Relaxed structures from a DFT study of an O vacancy near the interface of amorphous SiO2 on β-Ga2O3(-201)

They can include metastable forms and reference structures, such as a clean host or a free molecule. Learned potentials proposed many of the starting structures, and made any amorphous part.

A periodic cell (Ga60O155Si33, charge +2), relaxed in r2SCAN:
248
Lattice="10.5862 0 0 0.3246 10.5813 0 0 0 27.0751" pbc="T T T"
Ga 4.133 6.931 0.278
Ga 10.319 3.011 0.587
Ga 1.8 4.877 0.604
O 9.938 1.2 0.75
O 3.551 5.266 0.817
O 5.866 7.257 0.846
O 8.079 9.417 0.833
O 2.145 0.369 0.93
O 1.511 3.115 0.963
O 9.009 6.65 1.045
O 10.838 8.986 1.107
Ga 8.297 0.54 1.258
O 3.073 8.12 1.302
Ga 6.405 8.906 1.329
O 7.015 1.767 1.374
O 4.196 2.495 1.406
O 6.345 4.578 1.421
O 5.208 10.232 1.393
O 9.126 3.954 1.536
O 0.866 6.088 1.604
Ga 0.397 0.136 2.107
Ga 9.105 8.402 2.124
Ga 4.608 4.204 2.177
Ga 5.362 1.323 2.297
Ga 2.549 2.227 2.305
Ga 7.49 3.384 2.324
Ga 6.629 6.198 2.305
Ga 3.61 9.71 2.29
Ga 1.553 7.626 2.366
Ga 9.767 5.522 2.523
O 7.261 8.046 2.94
O 9.47 10.288 2.905
O 0.894 1.608 3.187
O 1.749 9.414 3.234
O 3.545 0.824 3.348
O 3.04 3.769 3.337
O 5.842 2.954 3.429
O 8.011 5.352 3.412
O 5.128 5.772 3.353
O 10.115 7.395 3.373
O 6.463 0.147 3.544
O 8.627 2.326 3.588
O 4.62 8.63 3.568
O 0.227 4.431 3.664
O 2.387 6.618 3.717
Ga 8.086 0.696 4.206
Ga 10.331 2.729 4.154
Ga 1.924 4.902 4.21
Ga 4.103 6.982 4.226
Ga 6.265 9.111 4.237
Ga 3.461 1.002 5.225
Ga 5.638 3.145 5.248
Ga 1.591 9.495 5.175
Ga 7.825 5.286 5.275
Ga 9.984 7.398 5.262
O 5.152 1.447 5.798
O 7.343 3.599 5.812
O 9.529 5.711 5.824
O 1.09 7.838 5.788
O 3.275 9.897 5.759
O 0.068 0.107 5.917
O 8.762 8.599 5.929
O 7.931 0.779 6.037
O 2.304 2.202 6.01
O 10.152 2.867 6.018
O 4.478 4.322 6.04
O 6.63 6.482 5.982
O 6.061 9.231 6.047
O 1.733 4.984 6.059
O 3.898 7.107 6.061
Ga 0.745 1.621 7.035
Ga 9.429 10.101 7.027
Ga 6.119 0.429 7.119
Ga 8.341 2.531 7.061
Ga 2.94 3.724 7.084
Ga 10.559 4.608 7.069
Ga 5.097 5.855 7.072
Ga 2.129 6.734 7.05
Ga 7.239 7.989 7.081
Ga 4.269 8.867 7.086
O 9.54 1.274 8.052
O 6.807 1.948 8.139
O 1.151 3.363 8.111
O 8.997 4.02 8.112
O 3.318 5.479 8.079
O 0.582 6.15 8.08
O 5.487 7.608 8.058
O 2.72 8.269 8.069
O 7.654 9.74 8.062
O 4.88 10.42 8.074
O 8.302 6.872 8.247
O 10.457 9.004 8.204
O 1.737 0.54 8.27
O 3.965 2.664 8.332
O 6.143 4.776 8.284
Ga 9.986 7.335 8.811
Ga 1.55 9.451 8.841
Ga 7.82 5.208 8.884
Ga 3.407 1.006 8.951
Ga 5.628 3.132 8.963
Ga 9.386 1.373 9.906
Ga 3.153 5.574 9.937
Ga 5.305 7.713 9.93
Ga 0.995 3.456 10.001
Ga 7.475 9.861 9.954
O 4.846 6.011 10.446
O 7.034 8.122 10.371
O 9.209 10.28 10.394
O 0.451 1.803 10.561
O 2.671 3.922 10.576
O 4.227 8.979 10.637
O 9.864 7.358 10.667
O 1.345 9.455 10.677
O 6.031 0.41 10.832
O 3.187 1.193 10.762
O 5.617 3.283 10.825
O 10.372 4.614 10.838
O 7.693 5.228 10.753
O 2.057 6.802 10.766
O 8.349 2.319 11.249
Ga 8.002 7.066 11.591
Ga 10.267 9.207 11.634
Ga 0.49 6.214 11.651
Ga 2.733 8.439 11.694
Ga 5.745 4.957 11.798
Ga 1.532 0.747 11.899
Ga 8.828 4.161 11.933
Ga 4.717 10.489 11.946
Ga 6.457 1.894 12.011
Ga 3.579 2.84 11.99
O 8.679 8.672 12.436
O 6.402 6.498 12.597
O 10.442 0.184 12.68
O 2.985 10.051 12.668
O 4.785 1.623 12.786
O 4.179 4.488 12.849
Ga 9.17 1.434 12.899
O 1.968 2.343 12.903
O 1.371 5.154 12.946
O 9.001 5.955 12.908
O 3.683 7.369 12.946
O 0.752 7.894 12.903
O 6.944 3.664 13.182
O 5.742 9.389 13.19
O 9.72 3.135 13.321
O 7.543 0.754 13.361
Ga 3.015 5.791 13.417
Ga 7.525 9.52 13.54
Ga 0.878 3.542 13.747
Ga 5.419 7.641 13.687
Si 8.461 6.541 14.412
Si 0.647 7.779 14.539
O 7.457 7.838 14.515
Si 6.986 3.839 14.843
O 1.788 6.68 15.023
O 7.814 5.226 15.139
O 9.852 7.105 15.06
O 4.849 7.097 15.328
O 0.947 9.172 15.298
O 7.73 2.526 15.498
O 0.887 4.106 15.48
O 5.537 3.929 15.608
O 9.363 0.311 15.747
Si 1.589 5.408 16.087
O 3.182 5.1 16.201
O 1.246 1.078 16.291
Si 0.569 10.375 16.308
Si 8.171 1.245 16.365
O 3.431 2.616 16.627
Si 4.284 3.993 16.635
Si 4.889 7.856 16.708
O 6.913 0.272 16.761
O 3.994 9.24 16.796
O 6.425 8.345 17.063
Si 2.186 1.887 17.354
O 0.793 5.985 17.368
O 8.851 1.721 17.742
Si 6.755 9.718 17.803
O 0.608 9.793 17.848
O 4.346 6.971 17.964
O 4.748 4.395 18.158
O 2.894 0.81 18.32
O 1.321 2.861 18.335
Si 3.901 9.951 18.259
O 7.942 4.093 18.388
O 5.47 10.104 18.736
Si 10.743 6.24 18.837
Si 4.89 5.821 18.947
O 7.981 9.429 18.908
Si 8.395 2.653 18.951
O 9.114 6.333 18.964
O 6.465 6.181 19.173
O 2.909 9.046 19.17
Si 1.289 9.137 19.18
Si 7.853 5.394 19.351
O 0.712 7.646 19.398
O 7.074 1.952 19.614
Si 0.639 3.363 19.721
O 0.605 4.982 19.745
O 9.71 2.769 19.891
O 4.118 5.83 20.383
Si 8.149 9.508 20.458
O 0.916 10.057 20.494
O 7.83 4.82 20.876
O 4.817 1.272 21.047
Si 6.419 1.514 21.025
O 1.468 2.919 21.023
O 9.02 8.466 21.221
O 7.1 0.022 21.3
Si 4.168 5.525 21.993
Si 1.447 10.026 22.042
O 7 2.553 22.111
O 3.086 10.233 22.073
Si 7.057 4.185 22.159
O 5.505 4.627 22.222
Si 3.858 0.867 22.326
Si 2.017 3.302 22.497
O 2.812 4.722 22.453
O 0.667 8.684 22.66
Si 9.642 8.443 22.786
O 0.538 0.634 22.947
O 3.098 2.165 22.862
O 4.332 6.861 22.913
O 4.969 0.546 23.447
O 7.939 4.645 23.425
O 9.139 7.052 23.405
O 8.893 9.704 23.468
O 0.813 3.104 23.617
Si 0.376 1.629 24.212
Si 8.057 6.074 24.177
O 6.58 6.675 24.217
Si 5.07 7.258 24.333
O 5.381 8.835 24.535
O 9.369 1.406 24.668
Si 8.465 0.009 24.826
Si 5.525 10.388 24.853
O 6.84 0.14 25.23
O 1.404 1.317 25.468
O 4.156 6.787 25.555
O 8.574 5.848 25.671
O 3.876 0.176 25.825
O 9.684 9.736 25.891
O 1.782 9.412 26.013
O 10.724 7.33 26.153
Si 2.297 0.216 26.333
Si 0.332 8.888 26.517
O 10.71 4.746 26.641
Si 9.762 6.129 26.711

A periodic cell (Ga60O155Si33, charge +1, net moment 1 μB), relaxed in r2SCAN:
248
Lattice="10.5862 0 0 0.3246 10.5813 0 0 0 27.0751" pbc="T T T"
Ga 4.166 6.909 0.284
Ga 10.359 2.955 0.614
Ga 1.834 4.832 0.636
O 9.986 1.143 0.819
O 3.589 5.228 0.806
O 5.897 7.21 0.882
O 8.113 9.361 0.878
O 1.535 3.083 1.045
O 2.219 0.315 1.071
O 9.054 6.594 1.056
O 0.299 8.921 1.183
Ga 8.334 0.486 1.282
O 7.049 1.71 1.417
O 4.224 2.441 1.448
O 6.37 4.523 1.448
O 3.114 8.07 1.356
Ga 6.438 8.855 1.373
O 5.249 10.18 1.478
O 9.156 3.895 1.56
O 0.91 6.026 1.662
Ga 0.422 0.084 2.193
Ga 4.63 4.158 2.193
Ga 9.138 8.343 2.156
Ga 6.651 6.145 2.331
Ga 5.395 1.276 2.354
Ga 2.58 2.171 2.36
Ga 7.52 3.334 2.354
Ga 1.585 7.58 2.402
Ga 3.642 9.664 2.362
Ga 9.797 5.466 2.538
O 7.288 7.99 2.979
O 9.498 10.235 2.952
O 0.927 1.558 3.263
O 1.777 9.36 3.299
O 3.583 0.787 3.414
O 3.07 3.733 3.369
O 8.033 5.296 3.433
O 5.149 5.72 3.378
O 10.13 7.335 3.408
O 5.871 2.908 3.464
O 6.495 0.099 3.597
O 8.653 2.281 3.626
O 4.648 8.578 3.625
O 0.243 4.387 3.707
O 2.411 6.576 3.763
Ga 8.118 0.649 4.243
Ga 10.352 2.687 4.197
Ga 1.942 4.859 4.239
Ga 4.13 6.926 4.264
Ga 6.299 9.059 4.276
Ga 1.6 9.449 5.229
Ga 3.469 0.964 5.28
Ga 5.646 3.108 5.279
Ga 7.83 5.247 5.296
Ga 9.988 7.354 5.293
O 5.161 1.414 5.841
O 7.351 3.563 5.844
O 1.093 7.791 5.827
O 3.284 9.857 5.804
O 0.072 0.067 5.95
O 9.529 5.669 5.856
O 8.765 8.561 5.948
O 2.304 2.165 6.048
O 6.631 6.446 5.996
O 7.941 0.743 6.07
O 10.155 2.83 6.057
O 4.481 4.283 6.066
O 1.738 4.942 6.089
O 3.905 7.061 6.096
O 6.067 9.192 6.082
Ga 6.126 0.388 7.147
Ga 0.745 1.583 7.077
Ga 8.347 2.492 7.093
Ga 2.941 3.688 7.119
Ga 10.56 4.568 7.1
Ga 5.098 5.816 7.104
Ga 2.132 6.688 7.087
Ga 7.241 7.948 7.107
Ga 4.276 8.823 7.119
Ga 9.433 10.061 7.061
O 9.543 1.234 8.081
O 1.149 3.329 8.144
O 3.318 5.434 8.114
O 0.579 6.106 8.109
O 5.49 7.566 8.088
O 2.723 8.227 8.093
O 7.656 9.697 8.079
O 4.886 10.378 8.107
O 6.814 1.907 8.166
O 9 3.982 8.151
O 10.463 8.958 8.225
O 1.745 0.492 8.288
O 6.15 4.734 8.296
O 8.303 6.832 8.261
O 3.967 2.621 8.356
Ga 9.984 7.294 8.842
Ga 7.818 5.174 8.911
Ga 1.554 9.407 8.872
Ga 3.409 0.964 8.98
Ga 5.631 3.093 8.98
Ga 9.366 1.343 9.938
Ga 0.975 3.43 10.034
Ga 3.146 5.536 9.979
Ga 5.288 7.675 9.963
Ga 7.445 9.828 9.965
O 7.018 8.092 10.388
O 9.178 10.241 10.392
O 4.845 5.966 10.457
O 0.44 1.77 10.562
O 2.657 3.881 10.6
O 2.034 6.784 10.743
O 9.838 7.315 10.687
O 4.195 8.926 10.669
O 1.33 9.429 10.697
O 5.984 0.382 10.807
O 3.159 1.149 10.784
O 5.622 3.257 10.829
O 7.684 5.212 10.774
O 10.375 4.582 10.915
O 8.326 2.295 11.253
Ga 7.981 7.041 11.617
Ga 10.232 9.17 11.622
Ga 0.517 6.181 11.693
Ga 2.712 8.371 11.745
Ga 5.726 4.93 11.832
Ga 1.498 0.702 11.906
Ga 6.425 1.857 11.984
Ga 3.544 2.817 12.03
Ga 8.784 4.142 11.975
Ga 4.673 10.46 11.956
O 8.648 8.653 12.469
O 10.388 0.172 12.645
O 6.364 6.489 12.626
O 2.949 10.006 12.69
O 4.76 1.596 12.786
O 0.692 7.853 12.839
Ga 9.124 1.407 12.937
O 1.926 2.311 12.921
O 4.181 4.439 12.859
O 8.954 5.939 12.95
O 1.428 5.154 13.014
O 3.652 7.281 12.995
O 6.943 3.68 13.163
O 5.697 9.374 13.183
O 7.476 0.744 13.326
O 9.68 3.106 13.341
Ga 7.474 9.511 13.551
Ga 0.84 3.538 13.739
Ga 3.082 5.706 13.654
Ga 5.377 7.64 13.742
Si 8.379 6.553 14.427
O 7.355 7.838 14.537
Si 0.528 7.862 14.475
Si 6.933 3.85 14.827
O 9.746 7.199 15.05
O 0.818 9.355 14.975
O 1.637 6.835 15.072
O 7.75 5.234 15.161
O 0.703 4.172 15.45
O 4.742 7.211 15.399
O 7.592 2.522 15.501
O 5.445 3.963 15.503
O 9.172 0.345 15.615
O 3.093 5.136 15.71
Si 1.447 5.478 15.982
Si 0.416 10.435 16.101
O 1.055 1.162 16.225
Si 8.02 1.236 16.379
O 3.188 2.744 16.405
Si 4.132 4.05 16.428
Si 4.727 7.967 16.791
O 6.763 0.323 16.865
O 3.738 9.277 16.901
O 6.25 8.446 17.147
Si 2.028 1.99 17.25
O 0.82 5.927 17.376
O 0.475 9.614 17.482
O 8.824 1.712 17.687
O 4.441 4.489 17.964
O 4.147 7.046 18.016
Si 6.634 9.771 17.977
O 2.874 1.01 18.186
O 1.202 2.955 18.269
O 7.948 4.111 18.262
Si 3.683 10.077 18.324
Si 10.66 6.247 18.786
O 9.033 6.367 18.801
O 5.254 10.126 18.807
Si 8.357 2.678 18.875
Si 4.753 5.825 18.872
O 6.349 6.09 18.957
Si 0.892 9.215 18.996
O 7.885 9.491 18.977
Si 7.782 5.417 19.212
O 0.647 7.652 19.29
O 2.482 9.459 19.267
O 7.006 2.08 19.549
Si 0.551 3.413 19.692
O 9.641 2.798 19.849
O 0.483 5.028 19.754
O 10.397 10.065 19.884
Si 8.845 9.709 20.269
O 4.108 5.764 20.366
O 7.782 4.909 20.758
Si 6.762 1.46 21.031
O 1.386 2.962 20.979
O 7.851 0.283 21.174
O 5.235 0.933 21.185
O 8.957 8.405 21.231
Si 4.198 5.481 21.984
O 7.159 2.619 22.083
Si 7.115 4.235 22.083
O 5.548 4.616 22.209
O 3.388 10.084 22.161
Si 4.107 0.773 22.345
Si 2.103 3.21 22.401
O 2.854 4.661 22.449
O 3.263 2.117 22.485
O 0.743 8.586 22.482
Si 9.693 8.427 22.681
O 4.365 6.819 22.915
Si 2.039 9.515 22.989
O 8.007 4.73 23.331
O 0.938 0.306 23.387
O 9.231 7.084 23.453
O 9.074 9.694 23.5
O 1.019 2.909 23.62
O 4.996 0.76 23.699
Si 8.124 6.114 24.151
O 6.633 6.693 24.26
Si 5.125 7.284 24.305
Si 0.587 1.517 24.373
O 5.435 8.879 24.408
O 9.55 1.343 24.755
Si 5.625 10.379 24.929
Si 8.924 10.537 24.855
O 6.965 0.07 25.286
O 4.216 6.877 25.562
O 1.558 1.363 25.711
O 8.639 5.82 25.651
O 3.989 0.05 25.987
O 9.753 9.679 25.976
O 1.85 9.402 26.134
O 0.23 7.278 26.216
Si 2.413 0.174 26.476
Si 0.399 8.839 26.589
O 0.165 4.695 26.673
Si 9.805 6.086 26.71

A periodic cell (Ga60O155Si33), relaxed in r2SCAN:
248
Lattice="10.5862 0 0 0.3246 10.5813 0 0 0 27.0751" pbc="T T T"
Ga 4.155 6.906 0.271
Ga 10.353 2.949 0.572
Ga 1.83 4.83 0.622
O 9.987 1.137 0.814
O 3.586 5.224 0.806
O 5.89 7.199 0.872
O 8.11 9.35 0.865
O 1.525 3.083 1.038
O 2.229 0.33 1.071
O 9.05 6.584 1.055
O 0.288 8.908 1.188
Ga 8.33 0.478 1.252
Ga 6.434 8.847 1.348
O 7.048 1.704 1.417
O 4.226 2.44 1.443
O 6.37 4.519 1.446
O 3.116 8.061 1.362
O 5.25 10.174 1.478
O 9.163 3.881 1.557
O 0.911 6.014 1.667
Ga 0.416 0.084 2.184
Ga 4.626 4.156 2.187
Ga 9.134 8.339 2.153
Ga 5.393 1.273 2.349
Ga 2.574 2.162 2.339
Ga 7.523 3.329 2.346
Ga 6.648 6.143 2.325
Ga 3.636 9.664 2.349
Ga 1.578 7.577 2.394
Ga 9.797 5.456 2.528
O 9.488 10.233 2.946
O 7.28 7.989 2.971
O 0.926 1.552 3.266
O 1.772 9.358 3.297
O 3.583 0.787 3.411
O 3.065 3.725 3.365
O 8.03 5.291 3.429
O 5.147 5.718 3.378
O 10.124 7.327 3.409
O 5.868 2.909 3.462
O 6.48 0.107 3.608
O 8.641 2.288 3.639
O 4.634 8.583 3.633
O 0.232 4.389 3.72
O 2.401 6.577 3.769
Ga 8.115 0.645 4.235
Ga 10.348 2.682 4.19
Ga 1.938 4.855 4.23
Ga 4.123 6.927 4.256
Ga 6.292 9.058 4.266
Ga 1.598 9.446 5.218
Ga 3.466 0.963 5.27
Ga 5.645 3.105 5.272
Ga 7.829 5.241 5.288
Ga 9.988 7.348 5.287
O 1.088 7.792 5.837
O 3.277 9.861 5.813
O 5.153 1.417 5.851
O 7.344 3.564 5.855
O 9.523 5.668 5.869
O 0.073 0.061 5.959
O 6.633 6.438 6.003
O 8.768 8.552 5.959
O 7.938 0.739 6.072
O 2.305 2.161 6.055
O 10.153 2.826 6.06
O 4.482 4.278 6.071
O 1.737 4.939 6.088
O 3.904 7.058 6.095
O 6.065 9.189 6.081
Ga 6.127 0.384 7.141
Ga 0.745 1.578 7.073
Ga 8.348 2.487 7.089
Ga 2.94 3.686 7.115
Ga 10.56 4.563 7.097
Ga 5.099 5.812 7.099
Ga 2.131 6.686 7.082
Ga 7.242 7.944 7.102
Ga 4.277 8.822 7.113
Ga 9.434 10.056 7.057
O 9.542 1.23 8.084
O 1.148 3.326 8.147
O 3.318 5.432 8.115
O 0.581 6.1 8.116
O 5.489 7.564 8.089
O 2.726 8.222 8.1
O 7.654 9.694 8.083
O 4.889 10.373 8.114
O 6.815 1.901 8.175
O 9.001 3.974 8.161
O 10.459 8.959 8.238
O 1.741 0.494 8.299
O 6.144 4.734 8.306
O 8.297 6.832 8.275
O 3.962 2.623 8.366
Ga 9.983 7.289 8.84
Ga 7.817 5.169 8.91
Ga 1.555 9.403 8.87
Ga 3.409 0.962 8.978
Ga 5.631 3.088 8.979
Ga 9.363 1.345 9.934
Ga 0.972 3.43 10.031
Ga 3.143 5.535 9.975
Ga 5.286 7.676 9.958
Ga 7.442 9.83 9.96
O 7.012 8.096 10.4
O 9.172 10.247 10.404
O 4.839 5.971 10.465
O 0.434 1.773 10.572
O 2.651 3.884 10.607
O 2.034 6.783 10.749
O 9.838 7.315 10.691
O 4.196 8.925 10.676
O 1.331 9.429 10.7
O 5.983 0.381 10.816
O 3.158 1.15 10.787
O 5.619 3.255 10.833
O 7.68 5.211 10.779
O 10.374 4.581 10.922
O 8.324 2.296 11.258
Ga 7.982 7.04 11.616
Ga 10.231 9.17 11.621
Ga 0.516 6.181 11.695
Ga 2.711 8.371 11.746
Ga 5.725 4.931 11.829
Ga 1.497 0.701 11.906
Ga 6.424 1.857 11.988
Ga 3.544 2.816 12.027
Ga 8.783 4.141 11.978
Ga 4.673 10.459 11.957
O 8.651 8.649 12.477
O 6.364 6.485 12.632
O 10.39 0.169 12.65
O 2.949 10.006 12.693
O 4.759 1.595 12.791
O 0.692 7.852 12.844
Ga 9.125 1.405 12.934
O 1.928 2.31 12.925
O 4.183 4.438 12.861
O 1.427 5.154 13.018
O 8.954 5.938 12.953
O 3.65 7.281 13
O 6.945 3.677 13.168
O 5.697 9.375 13.189
O 7.478 0.743 13.331
O 9.681 3.104 13.345
Ga 7.476 9.51 13.553
Ga 0.84 3.537 13.741
Ga 3.083 5.704 13.654
Ga 5.377 7.639 13.743
Si 8.379 6.553 14.43
O 7.356 7.837 14.54
Si 0.528 7.862 14.479
Si 6.936 3.848 14.831
O 0.818 9.355 14.979
O 1.637 6.836 15.077
O 9.746 7.197 15.053
O 7.751 5.233 15.164
O 4.744 7.213 15.401
O 7.597 2.522 15.508
O 5.447 3.959 15.504
O 0.703 4.174 15.451
O 9.174 0.341 15.623
O 3.095 5.135 15.707
Si 1.45 5.478 15.986
Si 0.417 10.43 16.113
O 1.058 1.156 16.235
Si 8.026 1.236 16.389
O 3.187 2.744 16.399
Si 4.132 4.048 16.427
Si 4.733 7.97 16.792
O 6.766 0.329 16.873
O 3.744 9.28 16.903
O 6.256 8.451 17.14
Si 2.035 1.987 17.256
O 0.828 5.922 17.383
O 0.475 9.603 17.488
O 8.838 1.713 17.69
O 4.441 4.488 17.96
O 4.157 7.044 18.013
Si 6.638 9.771 17.983
O 2.894 1.013 18.184
O 1.214 2.955 18.273
O 7.984 4.114 18.261
Si 3.687 10.076 18.332
Si 10.67 6.245 18.796
O 9.043 6.374 18.802
O 5.258 10.118 18.812
Si 8.379 2.68 18.883
Si 4.762 5.823 18.87
O 6.36 6.08 18.936
Si 0.891 9.214 19.01
O 7.888 9.486 18.976
Si 7.796 5.418 19.212
O 0.66 7.648 19.295
O 2.482 9.461 19.259
O 7.019 2.097 19.545
Si 0.572 3.407 19.706
O 0.49 5.022 19.759
O 9.662 2.79 19.858
O 10.387 10.063 19.878
Si 8.84 9.706 20.279
O 4.118 5.765 20.359
O 7.788 4.916 20.755
Si 6.761 1.475 21.029
O 1.423 2.96 20.98
O 7.843 0.291 21.163
O 5.231 0.98 21.167
O 8.935 8.406 21.238
Si 4.203 5.488 21.983
O 7.181 2.628 22.078
Si 7.12 4.242 22.083
O 3.383 10.134 22.109
O 5.551 4.612 22.194
Si 4.101 0.78 22.334
Si 2.123 3.215 22.416
O 2.852 4.682 22.443
O 3.31 2.16 22.529
O 0.719 8.6 22.483
Si 9.696 8.441 22.688
O 4.385 6.826 22.9
Si 2.096 9.464 23.091
O 0.929 0.311 23.344
O 8.009 4.737 23.328
O 9.204 7.1 23.461
O 9.037 9.7 23.501
O 1.025 2.919 23.62
O 5.027 0.735 23.672
Si 8.11 6.122 24.153
Si 0.593 1.501 24.342
O 6.609 6.667 24.271
Si 5.111 7.291 24.307
O 5.472 8.869 24.456
O 9.552 1.352 24.75
Si 5.635 10.387 24.929
Si 8.925 10.549 24.852
O 6.971 0.095 25.305
O 4.194 6.86 25.551
O 1.555 1.354 25.698
O 8.625 5.818 25.652
O 4.002 0.072 25.987
O 9.76 9.687 25.972
O 10.807 7.279 26.215
O 1.859 9.393 26.185
Si 2.419 0.175 26.461
Si 0.398 8.84 26.588
O 0.162 4.7 26.661
Si 9.797 6.087 26.702
